DFT results

orthorhombic InAl3N2As2 in #35, on the lattice of InGa3N2As2 by vdW-DF2 → density of states N(E) averaged over approximately E_F ± 0.2 eV 0.150 states/eV per atom
NaGaSi in P4/nmm by DFT (LDA) (remark: doubtful) → density of states N(E) averaged over approximately E_F ± 0.2 eV 0.124 states/eV per atom
tetragonal Ta4N5 in #87, -2% biaxial strain in the (100) plane by DFT (LDA) → density of states N(E) averaged over approximately E_F ± 0.2 eV 0.179 states/eV per atom
Nb3Ru4In in R-3m, +1.5% biaxial strain in the (0001) plane by DFT-r2SCAN → density of states N(E) averaged over approximately E_F ± 0.2 eV 1.074 states/eV per atom, strain energy E_s 8.030 meV per atom, average in-plane normal stress (+ tensile, − compressive) 5.119 GPa